DFT results

At the PBE0-D3(BJ)//ωB97X-D3(BJ) level, the gas-phase conversion of ZrCl4 to ZrBrCl3 via protonolysis by HBr with release of HCl (remark: the same calculation in ωB97M-V missed its lab check on transition metals' reaction enthalpies) shows a H(products) − H(reactants) at 298 K of -0.4 kJ mol⁻¹.
At the LAK on r²SCAN geometries level, an O atom (bonded to 1 In and 2 Ga at 1.82 to 2.09 Å) in amorphous ternary oxide containing indium and gallium in a mole ratio of 1 to 2 (quenched structure 5, no defects) (remark: such values missed their lab check; a learned potential made the glass) shows a ¹⁷O quadrupolar coupling constant C_Q of 3.39 MHz.
At the r²SCAN+rVV10 on r²SCAN geometries level, the recoil ejection of SiCl from the surface of 2×1-reconstructed Si0.5Ge0.5(100) with one H on each dimer atom, modified by H-to-Cl replacement at 3.3 per nm² (1.22 nm² cell, 0 K, initial velocity along the outward normal given to the whole SiCl unit, which is anchored by 3 Si-Ge bonds and whose Si sits 1.93 Å below the top atom) (remark: not checked against measurements) shows a rigid separation energy of neutral SiCl from the surface (no atoms relaxed) of 6.08 eV.
At the DD-PBE0 on HSE06 geometries level, Pd on Hf's site in monoclinic HfO2 [P21/c] (charge -3, spin 1/2, about C1 symmetry, nucleus: O with 4 Hf at 2.08 to 2.32 Å, 4.56 Å from the atom with the most spin) shows an a_iso(¹⁷O) of -3.64 MHz, an anisotropic part b of the ¹⁷O hyperfine interaction (A∥ = a_iso + 2b) of -0.85 MHz, an eQV_zz/h at the ¹⁷O nucleus of -0.74 MHz and a net spin within the atom's Voronoi cell of 0.005 electrons.
According to DFT (r2SCAN), a Ge dangling bond (backed by two O and one Ge) with added OH near the interface of GeO2 on Ge(001) (model 2) (1.2 Å into the amorphous GeO2 from interface 1) (remark: one site in one model; shallow levels aren't counted; a lower structure may be missing) has a most stable charge state over the full Ge bandgap of 0.00 e.
According to optB86b-vdW on r²SCAN geometries, a La atom occupying a Cu lattice site in copper dialuminide (CuAl2) [I4/mcm, No. 140] (Δμi ≤ 0 and vacancy E_f ≥ 0 as the only bounds on the rich limits, no limits from other compounds) (remark: not checked against measurements; the whole cell distorts, so it may depend on the cell's size) has a heat of solution of bulk lanthanum at the Cu-rich limit of 2.70 eV and a heat of solution of bulk lanthanum at the Al-rich limit of 2.22 eV.
At the hybrid DFT (HSE06) level, an O atom (bonded to 2 Si at 1.60 to 1.63 Å with an angle of 158°; 4.6 Å from the defect's centre; 1.3 Å into the amorphous SiO2 from the interface) at an O vacancy with added F (charge +1; 5.7 Å into the amorphous SiO2 from the interface) in a stack of amorphous SiO2 on an amorphous InGaZnO4 substrate (remark: one small model of the interface) shows a ground-state intrinsic atomic orbital (IAO) charge on the oxygen atom of -0.92 e.
At the RPBE//r²SCAN+rVV10 level, the reaction 1/2 H2(g) → H(surface) on 4H-polytype SiC(000-1) with a single H on each top C atom, after it has adsorbed 12.2 H per nm² (simulation cell with a 0.98 nm² cross-section parallel to the surface) (remark: r2SCAN+rVV10 missed its lab check on metals; a rebuilt layer, which a real surface needn't reach; on the hexagonally stacked one of this polytype's two terraces) shows an integral reaction energy at this coverage, averaged from zero coverage of 0.17 eV and a mean energy of reaction for raising the coverage from 8.1 per nm² to this value of 0.07 eV.
At the r²SCAN+rVV10//rev-vdW-DF2 level, Ni(CO)4* → Ni(CO)3* + CO* on H-precovered (10.7 nm⁻²) Al/Ni-terminated NiAl(110) (0.94 nm² of surface per periodic cell) (remark: the same calculation in rev-vdW-DF2 missed its lab check on clean surfaces' barriers; the layer rearranges into a higher form than its reference, and a lower one may exist; the saddle has no imaginary mode on a rigid slab) shows a transition-state energy relative to the adsorbed reactant of 0.63 eV.
At the r²SCAN on r²SCAN+rVV10 geometries level, a freestanding ZrO2 membrane with (111) faces and 6 cation layers, derived from the monoclinic P21/c polymorph (clean surfaces, 1 substitutional La_Zr and 1 H interstitial in a 49 Å² lateral cell, dopants in the outermost cation layer) (remark: the same calculation in r2SCAN+rVV10 missed its lab check) shows an energy of segregation from the slab's innermost layers (negative when energetically favourable) of -2.540 eV per La.
At the rev-vdW-DF2 level, the reaction MoHCp(CO)3* → MoCp(CO)3* + H* on Mo(110) precovered with 1.7 (Cp) per nm² (1.75 nm² of surface per periodic cell) shows a breaking Mo-H bond distance at the TS of 2.04 Å, an imaginary frequency of the transition state (magnitude, rigid slab) of 215 cm-1, a net Bader charge of the adsorbate at the transition state of -2.98 e and a zero-point energy contribution to the forward activation barrier of -0.03 eV.
According to DFT (r2SCAN), the Cl-decorated Ge dangling-bond defect (two Ge-Ge back bonds, one Ge-O back bond) close to the Ge(001)-Al2O3 interface (0.2 Å inside the Ge from interface 2, where its bottom (001) surface meets Al2O3) (remark: one site in one model; shallow levels aren't counted; a lower structure may be missing) has a most stable charge state over the full Ge bandgap of 0.00 e.
At the r²SCAN+rVV10 with HSE06 band edges level, an Ir atom occupying a Mo lattice site in rhombohedral molybdenum disulphide shows a maximum stable charge state of 1 e and a lowest value of q among the stable charge states of -1 e.
At the optB88-vdW//rev-vdW-DF2 level, CH3CH2I on F/Ru(0001) at an F precoverage of 11.8 atoms/nm² (1.02 nm² of surface per periodic cell) (remark: the same calculation in rev-vdW-DF2 missed its lab check on clean surfaces) shows an adsorption energy, with more negative values meaning stronger binding of -1.45 eV and an adsorption energy penalty vs. the clean surface (positive = weaker binding) of -0.05 eV.
According to DFT (r2SCAN), an O atom (bonded to 1 In and 3 Ga; 2.39 Å from the defect) at an O vacancy (charge 0; the missing O was bonded to 1 In and 2 Ga; nearest metals In at 1.4 Å, Ga at 1.5 Å, Ga at 2.5 Å, In at 3.4 Å and Ga at 3.6 Å) in amorphous ternary oxide containing indium and gallium in a mole ratio of 1 to 5 (remark: such values missed their lab check; a learned potential made the glass) has a ¹⁷O quadrupolar coupling constant C_Q of 3.85 MHz and an electric-field-gradient (EFG) asymmetry η of 0.71.
At the r²SCAN + one-dimensional multiphonon theory with HSE06 coupling level, Be on Al's site next to a vacancy of N in wurtzite AlN [P63mc] (net spin 0 μB at charge 0 and 1 μB at charge -1) (remark: such values missed their lab check badly, and real capture can be far faster) shows a direct non-radiative multiphonon capture cross-section for electrons at room temperature, defect initially in charge state 0 of 2.6e-16 cm².